DFT (PBEsol) run on SrY2S3(11-20) surface (space group P-3m1, trigonal), slab thickness = 7.9 Å finished: WF = 2.49 eV
PET-OMAD-S (machine-learned potential) run on Ta6W5Mo (space group Immm, orthorhombic) (remark: without LO-TO splitting) finished: maximum zone-center phonon frequency (no LO-TO splitting) = 217 cm^-1
PBE0 run on alpha-CuGaO2, Pd replacing Cu, Pd doping level: 25% finished: calculated energy of the lowest unoccupied state relative to the highest occupied state = 1.543 eV, net spin magnetic moment per cell = 1 μB, maximum site-projected spin moment = 0.465 μB
DFT (PBEsol) run on LaAgZn2(001) surface (space group Pnma, orthorhombic), slab thickness = 10.2 Å finished: density of states within about 0.2 eV of the Fermi energy = 0.792 states/eV per atom
mTASK run on Mo4AlGeC2 (space group P-6m2, hexagonal), neutral interstitial N atom, 32-atom supercell finished: density of states within about 0.4 eV of the Fermi energy = 0.481 states/eV per atom
SevenNet-l3i5 (machine-learned potential) run on BaGa4O7 (space group Pmn21), Al substituting for Ga (site 1 of 2), 1 in 16 finished: substitutional energy = -2.90 eV
HSE06 hybrid DFT run on MgY2Te4(110) surface (space group C2/m, monoclinic), slab thickness = 12.2 Å finished: E_vac − E_VBM = 5.69 eV
HSEsol run on Ta3WSe8, neutral Se vacancy defect (site 3 of 4) in a sheet, 36-atom supercell finished: density of states within about 0.4 eV of the Fermi energy = 0.263 states/eV per atom
SG4 run on NbTi5C6 (space group P-3m1, trigonal), neutral C vacancy defect (site 2 of 3), 48-atom supercell finished: density of states within about 0.4 eV of the Fermi energy = 0.250 states/eV per atom
GW (G0W0 from r2SCAN) run on MgHN (space group Ama2), C substituting for N, 1 in 16 (remark: doubtful) finished: calculated maximum gap around the Fermi energy = 2.427 eV
HSE06 hybrid DFT run on BaSr2CaS4 (space group Cmmm, orthorhombic) finished: elastic-constant Debye temperature T_D = 328.3 K
HSE06 hybrid DFT run on CaF2-type CoSi2, Cr replacing Co, site fraction 1/8 finished: density of states within about 0.4 eV of the Fermi energy = 0.226 states/eV per atom
MGGAC run on ZrS2Br2 (space group P-1, triclinic), two-dimensional crystal, 4 ML (remark: doubtful: the cell may not be fully relaxed) finished: calculated smallest direct gap = 1.879 eV
PET-OMat-S (machine-learned potential) run on Co13Au2Ni12 (space group I4/mmm, tetragonal), well-separated dopants finished: pair interaction energy (negative = attractive) = -0.196 eV
DFT (PBEsol) run on AgCuHgGeS4 (space group I-4, tetragonal), Cl replacing S, site fraction 1/16 finished: substitutional energy = 0.41 eV
HSE06 hybrid DFT run on BaAu6Ge (space group R-3m) (remark: doubtful: it includes the strain energy of another functional's geometry) finished: formation enthalpy = -0.26 eV/atom
HISS run on MgCdZnSe3(11-20) surface (space group P3m1, trigonal), slab thickness = 6.2 Å finished: calculated energy band gap = 3.26 eV
r2SCAN+rVV10 run on Ag3ZnAl6 (space group P-3m1, trigonal), neutral Al vacancy defect (site 1 of 3), 40-atom supercell finished: density of states within about 0.4 eV of the Fermi energy = 0.328 states/eV per atom
HSE06 hybrid DFT run on CdZnSiO4 (space group Cm), neutral Zn vacancy (6-fold site), 28-atom cell finished: calculated maximum gap around the Fermi energy = 1.870 eV, calculated energy of the lowest unoccupied state relative to the highest occupied state = 0.059 eV, net spin magnetic moment per cell = 2 μB, maximum site-projected spin moment = 0.532 μB
r2SCAN meta-GGA run on Sc2VAlO6 (space group R3, rhombohedral), Si replacing Al, site fraction 1/4 finished: a = 5.125 Å, unit cell dimension c = 13.54 Å, average bond length at the dopant site (6 nearest neighbors) = 1.817 Å, ΔV/V (per-atom volumes) = -0.485 %
HSE06 hybrid DFT run on Ge5S2Se2Te (space group Cm, monoclinic), neutral Se vacancy defect (site 2 of 2), 30-atom host supercell, chemical potentials taken from the elemental phases (remark: doubtful: it includes the strain energy of another functional's geometry) finished: E_form = 2.32 eV
DFT (PBEsol) run on PtAgBi6 (space group R-3, rhombohedral), neutral Ag vacancy defect, 32-atom host supercell, chemical potentials taken from the elemental phases finished: E_form = 0.48 eV
DFT (PBEsol) run on Fe4CoNi11 (space group C2/m), neutral Ni vacancy (site 2 of 5), 48-atom cell, from the pure elements finished: E_form = 1.93 eV
DFT-LDA run on In4SeS3, two-dimensional crystal (remark: doubtful) finished: E_vac − E_VBM = 6.36 eV
PET-MAD-S 1.6 (machine-learned potential) run on Al2MoO6 (space group P42/mnm, tetragonal), Ta replacing Mo, site fraction 1/4 finished: substitutional energy = -1.88 eV
r2SCAN meta-GGA run on Ag4Au5Cu (space group P2/m, monoclinic) finished: density = 14.58 g cm⁻³, ⟨d_NN⟩ = 2.777 Å, a = 7.092 Å, unit cell dimension b = 2.901 Å, unit cell dimension c = 8.398 Å, ∠(a, c) of the conventional cell = 102.8 °
r2SCAN meta-GGA run on MgCdO2 (space group I-42d, tetragonal), neutral Mg vacancy defect, 32-atom supercell finished: net spin magnetic moment per cell = 2 μB, maximum site-projected spin moment = 0.452 μB
DFT (PBEsol) run on Heusler HfNi2Sn(110) surface, slab thickness = 8.8 Å finished: WF = 4.23 eV
HSE12s run on Au5Cu(100) surface (space group Cmmm, orthorhombic), slab thickness = 9.8 Å (remark: doubtful) finished: density of states within about 0.2 eV of the Fermi energy = 0.252 states/eV per atom
r2SCAN meta-GGA run on Sc2Cu2Zn(100) surface (space group P4/mbm, tetragonal), slab thickness = 10.5 Å finished: density of states within about 0.2 eV of the Fermi energy = 0.767 states/eV per atom
HSE06 hybrid DFT run on MgCo2As2 (space group Fmmm) finished: total magnetic moment per atom = 0.32 μB per atom
r2SCAN meta-GGA run on TaMnTe2, neutral Te-on-Mn antisite defect in a sheet, 32-atom host supercell, chemical potentials taken from the elemental phases (remark: doubtful: it includes the strain energy of another functional's geometry) finished: E_form = 2.02 eV